Computed values

Calculations on AlInLi2Te4 in I-4 with AFQMC on cohesion (against r2SCAN+rVV10) yield a correction by AFQMC to the cohesive energy of -0.05 eV per atom.